DFT results

We ran PBE+U on triclinic V₄Zn₂O₉ (P1) and found that its formation energy per atom is -2.27 eV/atom.
When orthorhombic Sr₂SnBi₂ (Immm) is calculated with RPA@r²SCAN, the formation energy per atom is -0.72 eV/atom.
When orthorhombic Ge₂C₃ (Imma) is calculated with MS-PBEl (remark: doubtful: it includes the strain energy of another functional's geometry), the formation energy per atom is 0.57 eV/atom.
When PtCu5Co4 (P3m1) is calculated with r²SCAN (remark: doubtful: it includes the strain energy of another functional's geometry), the formation energy per atom is 0.07 eV/atom.
When rhombohedral NaFe₂BiO₆ (R3) (FM) is calculated with r²SCAN, the formation energy per atom is -1.47 eV/atom.
When trigonal Zn₂Al₂S₂Se₃ (P3̄m1) is calculated with PET-OMAD-S (machine-learned potential) (remark: doubtful: it includes the strain energy of another functional's geometry), the formation energy per atom is -0.73 eV/atom.
When triclinic CuGaClBr₃ (P1) is calculated with PET-OMAD-S (machine-learned potential), the formation energy per atom is -0.80 eV/atom.
We ran r²SCAN on orthorhombic Rh₂₁PdPt₂ (Immm) and found that its formation energy per atom is 0.01 eV/atom.
We ran HSE06 on hexagonal Hf₄ZnGaN₂ (P6̄m2) (remark: doubtful: it includes the strain energy of another functional's geometry) and found that its formation energy per atom is -1.15 eV/atom.
We ran HSE06 on Cd3BeSeTe3 (P3m1) and found that its formation energy per atom is -0.53 eV/atom.
We ran r²SCAN on tetragonal GePbC (I4̄m2) and found that its formation energy per atom is 0.90 eV/atom.
We ran r²SCAN+D3(BJ)-ATM on rhombohedral In₇PAs₄Sb₂ (R3m) and found that its formation energy per atom is -0.30 eV/atom.
When monoclinic Sr₂Mg₂SiSn (P2₁/m) is calculated with r²SCAN, the formation energy per atom is -0.56 eV/atom.
When Ba2Pt4Sn3Bi (P-4m2) is calculated with HSE06, the formation energy per atom is -0.85 eV/atom.
We ran LDA on hexagonal AuCu₂Sn₃ (P6₃/mmc) (remark: doubtful: it includes the strain energy of another functional's geometry) and found that its formation energy per atom is -0.04 eV/atom.
We ran OFR2 on orthorhombic ZrTaHf₆ (Amm2) and found that its formation energy per atom is 0.09 eV/atom.
When rhombohedral MgCdHg₂Te₄ (R3m) is calculated with r²SCAN, the formation energy per atom is -0.50 eV/atom.
When rhombohedral NiGaF₆ (R3̄) (FM) is calculated with r²SCAN (remark: doubtful: it includes the strain energy of another functional's geometry), the formation energy per atom is -2.36 eV/atom.
We ran HSE06 on orthorhombic Au₄CuGa (Cmmm) (remark: doubtful: it relaxed to a cell whose proportions differ from the given one's by over 8%) and found that its formation energy per atom is -0.12 eV/atom.
We ran r²SCAN on Nb3CoNi2Si3 (P3m1) and found that its formation energy per atom is -0.13 eV/atom.
We ran MACE-MPA-0 (machine-learned potential) on LaCu2Ga2 (P4/nmm) and found that its formation energy per atom is -0.46 eV/atom.
We ran PET-OMat-S (machine-learned potential) on Pt5Au (P4/mmm) and found that its formation energy per atom is 0.01 eV/atom.
We ran HSE06 on trigonal Hg₂MgTe₃ (P3̄m1) and found that its formation energy per atom is -0.32 eV/atom.
We ran LDA on tetragonal TiAu₄ (I4/m) (remark: doubtful: it includes the strain energy of another functional's geometry) and found that its formation energy per atom is -0.32 eV/atom.
We ran HSE06 on tetragonal CdCuAs (I4₁md) (remark: doubtful: it includes the strain energy of another functional's geometry) and found that its formation energy per atom is 0.07 eV/atom.
We ran PBEsol on monoclinic FePd₂PtNi₄ (Pm) (remark: doubtful: it relaxed to a cell whose proportions differ from the given one's by over 8%) and found that its formation energy per atom is -0.03 eV/atom.
When SrSc2HfO6 (P4/mmm) is calculated with PBEsol, the formation energy per atom is -2.96 eV/atom.
When trigonal Ti₂SnS₆ (P3̄m1) is calculated with rev-vdW-DF2, the formation energy per atom is -1.12 eV/atom.
We ran HSE06 on orthorhombic TlInO₂ (Ima2) and found that its formation energy per atom is -1.15 eV/atom.
We ran r²SCAN on rhombohedral La₄AsSe₃ (R3̄m) and found that its formation energy per atom is -2.19 eV/atom.
We ran r²SCAN+rVV10 on C2H4N2NiS4 (P21/c) (remark: doubtful: it includes the strain energy of another functional's geometry) and found that its formation energy per atom is -0.20 eV/atom.
We ran r²SCAN on trigonal Y₃PtCd₂ (P3̄m1) and found that its formation energy per atom is -0.69 eV/atom.